Computed values

GGA-PBEsol predicts that ordered Hf₀.₅Ti₀.₅S₂ (Imma, no. 74) (remark: doubtful: the cell and its end members may not have kept one structure) has an excess enthalpy over a mechanical mixture of Fd3̄m TiS₂ and Fd3̄m HfS₂ of 12.28 meV atom⁻¹.